Formula; System; Method; Remark; Result
stepped Si(001)-2x1:H surface, SB steps, no rebonding at the edge; "reaction Ge2H6(g) + H* → GeH3* + GeH4(g) (exchange with a surface group; the molecule's Ge atom gives one of its own H atoms to the leaving group, and takes the surface's) at a surface Si atom at a step's edge, A = 4.73 nm² per surface cell"; transition-state theory on rev-vdW-DF2//r2SCAN+rVV10; not checked against measurements; "log10 of the rate in s⁻¹ per unoccupied site for gas-phase reactant at 1 Torr crossing the barrier at 400 °C -5.1; log10 of the rate in s⁻¹ per unoccupied site for gas-phase reactant at 1 Torr crossing the barrier at 600 °C -3.2; log10 of the rate in s⁻¹ per unoccupied site for gas-phase reactant at 1 Torr crossing the barrier at 800 °C -1.9; log10 of the rate in s⁻¹ per unoccupied site for gas-phase reactant at 1 Torr crossing the barrier at 1000 °C -1.0; log10 k (s⁻¹) for barrier crossing from the adsorbed state, 400 °C 3.4; log10 k (s⁻¹) for barrier crossing from the adsorbed state, 600 °C 5.6"
SiO2(101) (α-cristobalite, 4.9 single silanols/nm²); "reaction O-SiH3* + H → O-SiH2* + H2 (hydrogen abstraction by a radical; following O-H* + SiH3(NiPr2) → O-SiH3* + HNiPr2; the grafted Si is bonded to one O of the surface), in-plane supercell area of 1.63 nm²"; transition-state theory on HSE06-D3(BJ)//r2SCAN+rVV10 with a ωB97M-V cluster correction; not checked against measurements; "log10 of the gas-surface reaction rate per available site (s⁻¹) at a reactant partial pressure of 1 Torr and 100 °C 4.6; log10 of the gas-surface reaction rate per available site (s⁻¹) at a reactant partial pressure of 1 Torr and 200 °C 4.8; log10 of the gas-surface reaction rate per available site (s⁻¹) at a reactant partial pressure of 1 Torr and 300 °C 4.9; log10 of the gas-surface reaction rate per available site (s⁻¹) at a reactant partial pressure of 1 Torr and 400 °C 5.0"